Calculated properties

At the HSE06 level, EuTc(PO₄)₂ in C2/m, No. 12 shows a theoretical bandgap of 0.00 eV. According to HSE06, NiMn₃Cl₈ in C222, No. 21 has a theoretical bandgap of 3.82 eV. At the HSE06 level, ZrPtAuIn in F4̄3m, No. 216 shows a theoretical bandgap of 0.00 eV. According to HSE06, Tl₂Mn₂VSe₄ in C2/m, No. 12 has a theoretical bandgap of 1.71 eV.